Simulation summary

According to r2SCAN+rVV10, the band of the bend of OH bonded to Si and Zn (one mode per cell) at the reacting site before the step Zn-O-H* + Hf(NMe2)4 → Zn-O-Hf(NMe2)3* + HNMe2 (earlier: ZnMe2 binds at O-H and loses Me as CH4, then H2O replaces the grafted group's Me with OH, releasing CH4) on OH-terminated α-cristobalite SiO2(101) with 4.9 single Si-OH groups per nm² (cell area 1.6 nm²) (remark: not checked against measurements) has an absolute IR intensity A per cell (E-field perpendicular to the surface) of 34 km/mol.